Calculated properties

compound; case; functional; remark; ¹⁷O isotropic hyperfine coupling constant [MHz]; ¹⁷O anisotropic HFCC A_aniso (A∥ = A_iso + 2A_aniso) [MHz]
α-Al2O3; point defect Au_Al, charge +1, spin 1/2, about C1 symmetry, nucleus: O with 3 Al at 1.84 to 2.00 Å and 1 Au at 2.16 Å, 2.16 Å from the atom with the most spin; r²SCAN on HSE06 geometries; in a test radical the isotropic part was over 25% off the all-electron value; -83.4; -39.0